Simulation summary

Compound & Symmetry & Functional & Result \\
\hline
Y2AgAl3 & Cm & r2SCAN meta-GGA & second-order elastic constant C$_{11}$ 148 GPa; second-order elastic constant C$_{12}$ 51.4 GPa; second-order elastic constant C$_{13}$ 35.7 GPa; second-order elastic constant C$_{22}$ 151 GPa; second-order elastic constant C$_{23}$ 53.2 GPa; second-order elastic constant C$_{33}$ 150 GPa \\
NiMnTe3 & R-3 & r2SCAN meta-GGA & second-order elastic constant C$_{15}$ 2.7 GPa \\
monoclinic Y$_{2}$W$_{2}$O$_{9}$ & P2$_{1}$/c, no. 14 & r2SCAN meta-GGA & second-order elastic constant C$_{11}$ 271 GPa; second-order elastic constant C$_{12}$ 103 GPa; second-order elastic constant C$_{13}$ 97.9 GPa; second-order elastic constant C$_{22}$ 222 GPa; second-order elastic constant C$_{23}$ 68.5 GPa; second-order elastic constant C$_{33}$ 226 GPa \\
tetragonal Sc$_{9}$HfIn$_{2}$ & P4/mmm, no. 123 & r2SCAN meta-GGA & second-order elastic constant C$_{11}$ 98.1 GPa; second-order elastic constant C$_{12}$ 47.4 GPa; second-order elastic constant C$_{13}$ 50.2 GPa; second-order elastic constant C$_{33}$ 92.4 GPa; second-order elastic constant C$_{44}$ 57.7 GPa; second-order elastic constant C$_{66}$ 58.2 GPa \\
orthorhombic Sr$_{2}$Au$_{3}$Al$_{5}$ & Ibam, no. 72 & r2SCAN meta-GGA & second-order elastic constant C$_{44}$ 49.6 GPa; second-order elastic constant C$_{55}$ 33.7 GPa; second-order elastic constant C$_{66}$ 44.6 GPa \\
hexagonal Lu$_{2}$In & P6$_{3}$/mmc, no. 194 & r2SCAN meta-GGA & second-order elastic constant C$_{11}$ 114 GPa; second-order elastic constant C$_{12}$ 62.0 GPa; second-order elastic constant C$_{13}$ 25.5 GPa; second-order elastic constant C$_{33}$ 123 GPa; second-order elastic constant C$_{44}$ 41.1 GPa \\
monoclinic V$_{3}$WMo & C2/m, no. 12 & r2SCAN meta-GGA & second-order elastic constant C$_{44}$ 65.1 GPa; second-order elastic constant C$_{55}$ 79.2 GPa; second-order elastic constant C$_{66}$ 56.5 GPa; second-order elastic constant C$_{15}$ 12.9 GPa; second-order elastic constant C$_{25}$ -30.1 GPa; second-order elastic constant C$_{35}$ 17.8 GPa \\
rhombohedral HfSnO$_{3}$ & R-3, no. 148 & r2SCAN+rVV10 & second-order elastic constant C$_{11}$ 172 GPa; second-order elastic constant C$_{12}$ 55.4 GPa; second-order elastic constant C$_{13}$ 12.8 GPa; second-order elastic constant C$_{33}$ 24.8 GPa; second-order elastic constant C$_{44}$ 9.9 GPa; second-order elastic constant C$_{14}$ 1.1 GPa \\
AuIrTe4 & P2/m & r2SCAN+rVV10 & second-order elastic constant C$_{46}$ -12.7 GPa \\
monoclinic NdSe$_{2}$ & P2$_{1}$/c, no. 14 & r2SCAN+rVV10 & second-order elastic constant C$_{44}$ 64.5 GPa; second-order elastic constant C$_{55}$ 34.1 GPa; second-order elastic constant C$_{66}$ 35.4 GPa; second-order elastic constant C$_{15}$ 0.0 GPa; second-order elastic constant C$_{25}$ 1.7 GPa; second-order elastic constant C$_{35}$ 3.2 GPa \\
monoclinic Bi$_{2}$GaO$_{5}$ & C2/c, no. 15 & r2SCAN meta-GGA & second-order elastic constant C$_{11}$ 146 GPa; second-order elastic constant C$_{12}$ 74.4 GPa; second-order elastic constant C$_{13}$ 74.7 GPa; second-order elastic constant C$_{22}$ 154 GPa; second-order elastic constant C$_{23}$ 51.2 GPa; second-order elastic constant C$_{33}$ 118 GPa \\
rhombohedral Sc$_{8}$P$_{3}$Te$_{4}$Se & R-3m, no. 166 & r2SCAN meta-GGA & second-order elastic constant C$_{11}$ 151 GPa; second-order elastic constant C$_{12}$ 39.4 GPa; second-order elastic constant C$_{13}$ 51.6 GPa; second-order elastic constant C$_{33}$ 142 GPa; second-order elastic constant C$_{44}$ 62.6 GPa; second-order elastic constant C$_{14}$ -15.9 GPa \\
triclinic C$_{14}$H$_{21}$NO$_{4}$ & P-1, no. 2 & r2SCAN+rVV10 & second-order elastic constant C$_{44}$ 6.7 GPa; second-order elastic constant C$_{55}$ 5.5 GPa; second-order elastic constant C$_{66}$ 6.9 GPa; second-order elastic constant C$_{14}$ 0.5 GPa; second-order elastic constant C$_{15}$ 1.2 GPa; second-order elastic constant C$_{16}$ -0.9 GPa \\
hexagonal Pt$_{3}$CrO$_{8}$ & P6$_{3}$mc, no. 186 & r2SCAN meta-GGA & second-order elastic constant C$_{11}$ 293 GPa; second-order elastic constant C$_{12}$ 126 GPa; second-order elastic constant C$_{13}$ 95.3 GPa; second-order elastic constant C$_{33}$ 160 GPa; second-order elastic constant C$_{44}$ 65.5 GPa \\
trigonal La$_{2}$Pd$_{4}$InAl & P-3m1, no. 164 & r2SCAN meta-GGA & second-order elastic constant C$_{11}$ 148 GPa; second-order elastic constant C$_{12}$ 80.8 GPa; second-order elastic constant C$_{13}$ 60.4 GPa; second-order elastic constant C$_{33}$ 109 GPa; second-order elastic constant C$_{44}$ 28.4 GPa; second-order elastic constant C$_{14}$ 3.4 GPa \\
tetragonal Ti$_{2}$Cd & I4/mmm, no. 139 & r2SCAN meta-GGA & second-order elastic constant C$_{11}$ 206 GPa; second-order elastic constant C$_{12}$ 32.8 GPa; second-order elastic constant C$_{13}$ 63.0 GPa; second-order elastic constant C$_{33}$ 162 GPa; second-order elastic constant C$_{44}$ 70.8 GPa; second-order elastic constant C$_{66}$ 4.6 GPa \\